CuMg2IrO6 in P21/c, No. 14 / DFT (r2SCAN) / states at Fermi level with spin-orbit coupling: 0.06 per eV per atom / cohesive energy with spin-orbit coupling: 4.69 eV/atom
V4Pt2CN in P-3m1 / DFT (r2SCAN) / states at Fermi level with spin-orbit coupling: 0.62 per eV per atom / cohesive energy with spin-orbit coupling: 5.94 eV/atom
WMnRhIr in Pmmm, No. 47 / DFT (r2SCAN) / states at Fermi level with spin-orbit coupling: 0.83 per eV per atom / cohesive energy with spin-orbit coupling: 5.84 eV/atom
Hf3Ti2In3 in P63/mcm, No. 193 / DFT (r2SCAN) / states at Fermi level with spin-orbit coupling: 0.64 per eV per atom
YAgSb2 in P4/nmm, No. 129 / DFT (r2SCAN) / states at Fermi level with spin-orbit coupling: 0.25 per eV per atom
Y3Mg2Au4 in Amm2, No. 38 / DFT (r2SCAN) / states at Fermi level with spin-orbit coupling: 0.65 per eV per atom
HfPtIn in P-62c, No. 190 / DFT (r2SCAN) / states at Fermi level with spin-orbit coupling: 0.27 per eV per atom
MnPdAuZn in I-4m2, No. 119 / DFT (r2SCAN) / states at Fermi level with spin-orbit coupling: 0.41 per eV per atom
ScIrPtZn in F-43m, No. 216 / DFT (r2SCAN) / states at Fermi level with spin-orbit coupling: 0.23 per eV per atom / cohesive energy with spin-orbit coupling: 5.07 eV/atom
Sr2Au2Sb in C2/m, No. 12 / r2SCAN+rVV10 / states at Fermi level with spin-orbit coupling: 0.35 per eV per atom
TiVWMn in F-43m, No. 216 / DFT (r2SCAN) / states at Fermi level with spin-orbit coupling: 0.68 per eV per atom / cohesive energy with spin-orbit coupling: 5.03 eV/atom
Nb12IrGa3 in Pmmm / DFT (r2SCAN) / states at Fermi level with spin-orbit coupling: 0.97 per eV per atom
Hf3TiZn2 in P4mm, No. 99 / DFT (r2SCAN) / states at Fermi level with spin-orbit coupling: 0.75 per eV per atom / cohesive energy with spin-orbit coupling: 4.46 eV/atom
TlAl2Br8 in C2/m, No. 12 / r2SCAN+rVV10 / states at Fermi level with spin-orbit coupling: 0.38 per eV per atom
Sn6PTe3Se2 in C2/m, No. 12 / r2SCAN+rVV10 / states at Fermi level with spin-orbit coupling: 0.32 per eV per atom
K6Hg2O in Fm-3m, No. 225 / DFT (r2SCAN) / states at Fermi level with spin-orbit coupling: 0.43 per eV per atom
Nb6VSn in Cmmm, No. 65 / DFT (r2SCAN) / states at Fermi level with spin-orbit coupling: 0.84 per eV per atom
La2EuRhPt2Pb3 in Amm2 / DFT (r2SCAN) / states at Fermi level with spin-orbit coupling: 0.79 per eV per atom
MoRhIr2 in Ama2, No. 40 / DFT (r2SCAN) / states at Fermi level with spin-orbit coupling: 0.63 per eV per atom
Pd9ZnSb2 in P4/mmm, No. 123 / DFT (r2SCAN) / states at Fermi level with spin-orbit coupling: 0.30 per eV per atom
Zr6CuAu in Pm-3, No. 200 / DFT (r2SCAN) / states at Fermi level with spin-orbit coupling: 1.17 per eV per atom
MgPd6Pt5 in Cmmm, No. 65 / DFT (r2SCAN) / states at Fermi level with spin-orbit coupling: 1.24 per eV per atom
Cu2PdTe2Se in C2/m / DFT (r2SCAN) / states at Fermi level with spin-orbit coupling: 0.30 per eV per atom
Ta2VSn in Ama2, No. 40 / DFT (r2SCAN) / states at Fermi level with spin-orbit coupling: 0.95 per eV per atom